First-principles data

At the EAM (force field) level, the (100) facet of TiTa2W2Mo4 (No. 12) (12.8 Å film) shows a surface energy of 2.7 J/m2.
According to LDA, the (10-10) facet of rhombohedral NaN3 (7.4 Å film) (remark: doubtful: it includes the strain energy of another functional's geometry) has a surface energy of 0.5 J/m2.
According to PET-OMat-S (machine-learned potential), the (10-11) facet of Pd2AuSn4 (No. 166) (11.2 Å film) has a surface energy of 0.5 J/m2.
According to mBEEF, the (001) surface of MgZr2N3 (Pnma) (14.3 Å film) (remark: doubtful: it includes the strain energy of another functional's geometry) has a surface energy of 2.3 J/m2.
According to SevenNet-0 (machine-learned potential), the (11-20) surface of LiBaBi (P63/mmc) (7.5 Å film) has a surface energy of 0.5 J/m2.
At the PET-OMAD-S (machine-learned potential) level, the (010) facet of Ca4AgCuN2 (No. 38) (7.0 Å film) shows a surface energy of 1.0 J/m2.
At the PBEsol level, the (010) facet of LaPd2Sn2 (No. 12) (10.2 Å film) shows a surface energy of 1.3 J/m2.
At the HSE03 level, the (100) facet of NbNiGe (No. 62) (12.5 Å film) (remark: doubtful: it includes the strain energy of another functional's geometry) shows a surface energy of 2.8 J/m2.